Simulation summary

Within DFT-PBEsol, Au2AgIn [I-4m2] is found to have a resistivity times mean free path, ρλ (mean over directions) of 10.67 10⁻¹⁶ Ω m², a resistivity times mean free path, ρλ (in the basal plane) of 9.972 10⁻¹⁶ Ω m², a resistivity times mean free path, ρλ (along c) of 12.40 10⁻¹⁶ Ω m², a Poisson's ratio (Hill average) of 0.403, a longitudinal speed of sound in a polycrystal of 3.374 km/s and a transverse speed of sound in a polycrystal of 1.359 km/s.
TaIrRhZn [I-4m2, no. 119] was studied in DFT-PBEsol, where its resistivity times mean free path, ρλ (mean over directions) equals 12.78 10⁻¹⁶ Ω m², its resistivity times mean free path, ρλ (in the basal plane) equals 36.93 10⁻¹⁶ Ω m², its resistivity times mean free path, ρλ (along c) equals 5.536 10⁻¹⁶ Ω m², its Poisson's ratio (Hill average) equals 0.331, its longitudinal speed of sound in a polycrystal equals 5.022 km/s and its transverse speed of sound in a polycrystal equals 2.525 km/s.